Calculated properties

hydroxylated α-Al2O3(0001), with 15.3 bridging OH per nm², surface O atom (bonded to H and 2 Al, and to Ta of the adsorbate; donating 2 H bonds to O; level with the adsorbate-free surface's top heavy atom; O-Al 1.88 to 2.02 Å, O-adsorbate Ta 2.30 Å) beside the adsorbed product of the step O-H* + TaCl5 → O-TaCl4* + HCl, coverage 0.73 per nm² | HSE06 ΔSCF on r²SCAN+rVV10 geometries (remark: its lab check passed, but had no case like this; the product may have lower forms) | O 1s core-electron binding energy (CEBE) from the adsorbate-free substrate's vacuum level on a scale anchored to one measured line: 535.95 eV | E_B(O 1s) − E_B(substrate O 1s): 1.80 eV
α-cristobalite SiO2(101) with 2.4 OSiMe3 and 2.4 OH per nm², surface O atom (bonded to H and Si, and to Ga of the adsorbate; 3.4 Å below the adsorbate-free surface's top heavy atom) beside intact adsorbed GaMe3, coverage 0.61 per nm² | PBEsol ΔSCF on r²SCAN+rVV10 geometries (remark: its lab check passed, but had no case like this; one of several forms of this termination) | O 1s core-electron binding energy (CEBE) from the adsorbate-free substrate's vacuum level on a scale anchored to one measured line: 538.20 eV | E_B(O 1s) − E_B(substrate O 1s): 0.97 eV
clean Rh(111), O atom (bonded to O, and to Rh of the surface) of intact adsorbed O2, areal coverage of 1.01 per square nanometer | r²SCAN ΔSCF on r²SCAN+rVV10 geometries | O 1s core-level binding energy (CLBE, Fermi-level reference, aligned to one measured peak): 530.42 eV
clean Mo(110), O atom (in OH; bonded to H, and to 3 Mo of the surface) of reacted H2O (split into OH (on Mo) and H (on Mo)), areal coverage of 0.89 per square nanometer | r²SCAN ΔSCF on r²SCAN+rVV10 geometries (remark: other products may be lower) | O 1s core-level binding energy (CLBE, Fermi-level reference, aligned to one measured peak): 532.39 eV
Si(100)-(2×1):H with H–Si–Si–H dimers, O atom (bonded to 2 Si of the surface) of reacted N2O (split into N2 (with no bond to the surface) and O (on Si)), areal coverage of 0.85 per square nanometer | r²SCAN ΔSCF on r²SCAN+rVV10 geometries (remark: other products may be lower) | O 1s core-electron binding energy (CEBE) from the adsorbate-free substrate's vacuum level on a scale anchored to one measured line: 535.99 eV
HfO2(-111) (monoclinic, hydroxylated, 2.3 terminal OH nm⁻² + 2.3 bridging OH nm⁻²), surface O atom (bonded to Hf, and to Hf of the adsorbate; accepting an H bond from O; 0.1 Å above the adsorbate-free surface's top heavy atom) beside the adsorbed product of the step O-H* + Hf(MeCp)2Me(OMe) → O-Hf(MeCp)2Me* + MeOH, areal coverage of 0.76 per square nanometer | r²SCAN ΔSCF on r²SCAN+rVV10 geometries (remark: its lab check passed, but had no case like this; the product may have lower forms) | O 1s core-electron binding energy (CEBE) from the adsorbate-free substrate's vacuum level on a scale anchored to one measured line: 534.55 eV | E_B(O 1s) − E_B(substrate O 1s): -0.65 eV | initial-state term of ΔE_B(O 1s) relative to the substrate line: -0.59 eV | screening component of the substrate-referenced oxygen 1s binding-energy shift: -0.06 eV
bare RuAl (110) substrate, O atom (in CO; bonded to C; one of 2 alike) of reacted W(CO)6 (split into C4O4W (on Al and Ru) and 2 × CO (on Ru)), areal coverage of 1.00 per square nanometer | RPBE ΔSCF on r²SCAN+rVV10 geometries (remark: its lab check passed, but had no case like this; other products may be lower) | O 1s core-level binding energy (CLBE, Fermi-level reference, aligned to one measured peak): 531.66 eV
amorphous SiO2 layer between (0001)-oriented ruthenium electrodes with an additional 1.1 oxygen atoms per square nanometre, O atom (bonded to 2 Si at 1.61 to 1.62 Å with an angle of 146°; 2.5 Å from the defect's centre; 3.5 Å into the amorphous SiO2 from the electrode's outer plane) at F on O's site (2.4 Å into the amorphous SiO2 from the electrode's outer plane) in a stack | LAK ΔSCF on r²SCAN geometries (remark: atoms' shifts narrowly missed their lab check; one small model of the interface; the oxide's binding energies are probably too high) | O 1s core-electron binding energy (CEBE) from the Fermi level, with one-line calibration to experiment: 532.92 eV
clean Ir(111), O atom (in C4O4W; bonded to C; one of 4 alike) of the adsorbed product of the step W(CO)5* → W(CO)4* + CO* (earlier: W(CO)6 dissociates at its bond to CO), areal coverage of 0.98 per square nanometer | PBEsol ΔSCF on r²SCAN+rVV10 geometries (remark: its lab check passed, but had no case like this; the product may have lower forms) | O 1s core-level binding energy (CLBE, Fermi-level reference, aligned to one measured peak): 531.79 eV
bare Al(111), O atom (in C8H10O2Ru; bonded to C; one of 2 alike) of the adsorbed product of the step Ru(dmbd)(CO)3 → Ru(dmbd)(CO)2* + CO* (dmbd = 2,3-dimethylbutadiene), coverage 0.91 per nm² | r²SCAN ΔSCF on r²SCAN+rVV10 geometries (remark: its lab check passed, but had no case like this; the product may have lower forms) | O 1s core-level binding energy (CLBE, Fermi-level reference, aligned to one measured peak): 532.86 eV
amorphous HfO2 between W(110) electrodes with 6.2 more O per nm², O atom (bonded to 3 W at 2.09 to 2.15 Å and 1 Hf at 2.25 Å; 1.4 Å outside the electrode's outer plane) in a stack | LAK ΔSCF on r²SCAN geometries (remark: atoms' shifts narrowly missed their lab check; one small model of the interface; the stack has a lower, rebuilt form; the oxide's binding energies are probably too high) | O 1s core-electron binding energy (CEBE) from the Fermi level, with one-line calibration to experiment: 531.13 eV
clean Ru(0001), O atom (bonded to C, and to 2 Ru of the surface) of intact adsorbed HCHO, areal coverage of 0.99 per square nanometer | PBEsol ΔSCF on r²SCAN+rVV10 geometries | O 1s core-level binding energy (CLBE, Fermi-level reference, aligned to one measured peak): 530.84 eV
InGaZnO4 (amorphous, 6.9 surface OH per nm²), O atom (bonded to C, and to Ga of the surface) of intact adsorbed HCOOH, areal coverage of 0.86 per square nanometer | PBEsol ΔSCF on r²SCAN+rVV10 geometries (remark: its lab check passed, but had no case like this; one small patch, and a learned potential made the glass; the surface is metastable, as it has a lower form) | O 1s core-electron binding energy (CEBE) from the adsorbate-free substrate's vacuum level on a scale anchored to one measured line: 537.25 eV | E_B(O 1s) − E_B(substrate O 1s): 2.60 eV
clean Cu(111), O atom (bonded to C, and to Cu of the surface; accepting an H bond from O) of intact adsorbed hexafluoroacetylacetone (enol), areal coverage of 1.14 per square nanometer | RPBE ΔSCF on r²SCAN+rVV10 geometries (remark: its lab check passed, but had no case like this) | O 1s core-level binding energy (CLBE, Fermi-level reference, aligned to one measured peak): 530.56 eV
amorphous Ta2O5 film with TiN(001) top and bottom electrodes, O atom (bonded to 1 Ta at 1.85 Å and 1 Ti at 1.93 Å with an angle of 107°; 2.0 Å into the amorphous Ta2O5 from the electrode's outer plane) in a stack | PBEsol ΔSCF on r²SCAN geometries (remark: atoms' shifts narrowly missed their lab check; one small model of the interface; the oxide's binding energies are probably too high) | O 1s core-electron binding energy (CEBE) from the Fermi level, with one-line calibration to experiment: 530.08 eV
Si0.5Ge0.5(100) surface with OH bound to the Si atom and H to the Ge atom of each dimer, on alternating sides of the row, surface O atom (bonded to Si, and to Hf of the adsorbate; level with the adsorbate-free surface's top heavy atom) beside the adsorbed product of the step O-H* + Hf(NMe2)4 → O-Hf(NMe2)3* + HNMe2, areal coverage of 0.82 per square nanometer | r²SCAN ΔSCF on r²SCAN+rVV10 geometries (remark: its lab check passed, but had no case like this; one random arrangement of the alloy; the product may have lower forms) | O 1s core-electron binding energy (CEBE) from the adsorbate-free substrate's vacuum level on a scale anchored to one measured line: 534.90 eV